compound  space group  system  method  result  observed
Ga$_{4}$AlInN$_{6}$  Cmmm  ε_[001] = -1.6%, uniaxial  HISS  calculated minimum vertical band gap 3.377 eV; E(ε) − E(0) 2.168 meV atom⁻¹; stress along the uniaxial loading direction (positive for tension) -4.589 GPa  -
Anh-B (Mg$_{14}$Si$_{5}$O$_{24}$)  -  (001) plane strained biaxially by +2%, remaining dimensions unchanged  HISS  calculated minimum vertical band gap 7.531 eV  -
Mg$_{3}$Cd$_{2}$ZnTe$_{6}$  P-4m2  ε_[001] = +0.5%, uniaxial  HSE  calculated minimum vertical band gap 2.326 eV; E(ε) − E(0) 0.053 meV atom⁻¹; stress along the uniaxial loading direction (positive for tension) 0.130 GPa  -
Cs$_{2}$PbZn$_{2}$S$_{4}$  C2/m  -0.8% equibiaxial strain in (001)  revPBE0  calculated minimum vertical band gap 3.389 eV; median ħω of optical transitions 7.077 eV  -
CoBiS$_{3}$  C2/m  -  HSE  calculated minimum vertical band gap 1.459 eV  -
Rb$_{3}$KNa$_{2}$Li$_{2}$Te$_{4}$  Fmm2  -  HSE  calculated minimum vertical band gap 2.949 eV  -
NiCdF$_{6}$  R-3  -  GGA-PBEsol  calculated minimum vertical band gap 1.342 eV  -
C$_{4}$H$_{4}$GaI$_{3}$N$_{2}$  P-1  +0.8% equibiaxial strain in (001)  LDA  calculated minimum vertical band gap 2.149 eV  -
KPH  P1  -  CAM-B3LYP  calculated minimum vertical band gap 5.589 eV  -
C4H6N4O3S2  P-1  -  r²SCAN+D3(BJ)-ATM  calculated minimum vertical band gap 3.659 eV  -
C$_{18}$H$_{12}$IN$_{3}$O$_{3}$  P-1  -  HSE06+D3  calculated minimum vertical band gap 3.027 eV  -
hexagonal InGaO$_{3}$  -  lattice parameters set to InAlO$_{3}$ values  GGA-PBEsol  calculated minimum vertical band gap 2.227 eV  unstrained InGaO3 (β-Ga2O3 type, C2/m): band gap 3.3 eV (approximate)